DFT results

Calculations on orthorhombic Zr3CoPd2Ge3 (zirconium cobalt palladium germanide) (Amm2) (in the Ti3CoPd2Ge3 lattice) with WC yield a calculated electronic band gap of 0.0 eV. Calculations on hexagonal C2SeTiZr4 (P-6m2) with HSE06 yield a calculated electronic band gap of 0.0 eV. With PBE0, we obtain for BaCu2S2 (I4/mmm) (-0.75% uniaxial strain along [110]) a calculated electronic band gap of 1.6 eV. As measured, unstrained BaCu2S2 (α, Pnma) has a band gap of 2.3 eV. With revPBE0, we obtain for orthorhombic C3H5N3O8 (Cmc2_1) (-1% equibiaxial strain in (001)) a calculated electronic band gap of 6.4 eV. With HSE06, we obtain for In3Ga3Sb5As (Pm) a calculated electronic band gap of 0.4 eV. With evGW@r2SCAN, we obtain for trigonal LaNaO8SSe (P3m1) (in the LaAgSeSO8 lattice) a calculated electronic band gap of 8.6 eV. With OFR2, we obtain for B8 AlAs (-2% axial strain in the [0001] direction) a calculated electronic band gap of 0.0 eV. In experiments on unstrained AlAs (F-43m), the band gap is 2.2 eV (0 K). Calculations on monoclinic C8H32B6CrO2 (P2_1/c) with r2SCAN+SOC (remark: not the ground state; doubtful: the run may have ended in a false, metastable or unconverged electronic or spin state) yield a calculated electronic band gap of 1.7 eV. Calculations on orthorhombic W5Ge (tungsten germanide) (Cmmm) with optB88-vdW yield a calculated electronic band gap of 0.0 eV. Calculations on trigonal CrO8RbSe2 (P-3) (spin spiral, turn angle 120°) with HSE06 yield a calculated electronic band gap of 4.7 eV. With LDA, we obtain for tetragonal intermetallic TiFe2Cd (P4/mmm) (remark: doubtful) a calculated electronic band gap of 0.0 eV. Calculations on rhombohedral Pb2SnCdTe4 (lead tin cadmium telluride) (R3m) (R3m configuration, 30% heteroatomic pairs) with LDA yield a calculated electronic band gap of 0.2 eV. Calculations on monoclinic ordered LiSrAs0.75P0.25 (Pm) (P = 2 GPa) with HSE03 yield a calculated electronic band gap of 1.5 eV. Calculations on tetragonal S2Si (I4/mcm) with r2SCAN+D3(BJ) yield a calculated electronic band gap of 3.1 eV. Calculations on MnFe2Co (I4/mmm) with HISS (remark: doubtful: it relaxed to a cell whose proportions differ from the given one's by over 8%) yield a calculated electronic band gap of 0.0 eV. Calculations on tetragonal Zr4GaB (zirconium gallium boride) (P4/mcc) (P = 10 GPa) with r2SCAN yield a calculated electronic band gap of 0.0 eV. With HSE06, we obtain for GaB3P2Sb2 (Amm2) a calculated electronic band gap of 0.0 eV. Calculations on Ag2HgGeS2Se2 (Fmm2) with r2SCAN yield a calculated electronic band gap of 0.2 eV. With TASK, we obtain for trigonal Hf2S4Se6Sn3 (P3m1) (+1.5% (0001) biaxial strain, out-of-plane dimension fixed) a calculated electronic band gap of 1.3 eV. Calculations on hexagonal Ti2FeN (titanium iron nitride) (P6_3/mmc) with HSE12s yield a calculated electronic band gap of 0.0 eV. Calculations on tetragonal intermetallic Hf5Zn2Al (I4/mmm) (in the Ti5Zn2Al lattice) with HSE06 yield a calculated electronic band gap of 0.0 eV. With LDA, we obtain for orthorhombic O2Se (P2_12_12_1) (P = 3 GPa) a calculated electronic band gap of 3.2 eV. With HSE06, we obtain for cubic intermetallic HfAlIr2 (Fm-3m) a calculated electronic band gap of 0.0 eV. Calculations on trigonal Pt3S4Se6Sn2 (P3m1) with HSE06+D3(BJ) yield a calculated electronic band gap of 0.0 eV. Calculations on hexagonal intermetallic RuGa2Al6 (P-62m) with HSE03+SOC yield a calculated electronic band gap of 0.0 eV. With PBEsol+DMFT, we obtain for rhombohedral Cl2F6Fe (R-3) a calculated electronic band gap of 0.0 eV. Calculations on triclinic AlCaGaSSe2Te (P1) with HSE06 yield a calculated electronic band gap of 3.0 eV. With HSE06, we obtain for cubic ordered Mg0.25Cd0.75Po (P-43m) a calculated electronic band gap of 0.6 eV. Calculations on tetragonal Zn2VSe4 (zinc vanadium selenide) (I-4) (+1.2% equibiaxial strain in (001)) with r2SCAN yield a calculated electronic band gap of 0.0 eV. With HSE06, we obtain for tetragonal intermetallic Ca2LiGa3Al4 (P-4m2) (in the Ca2CuGa3Al4 lattice) a calculated electronic band gap of 0.0 eV. Calculations on cubic TaS2 (tantalum sulfide) (Pa-3) with HSE12s yield a calculated electronic band gap of 0.0 eV. Calculations on monoclinic intermetallic Pd3AuIn5Sn3 (Cm) (in the Cu3AuIn5Sn3 lattice) with HSE06 yield a calculated electronic band gap of 0.0 eV.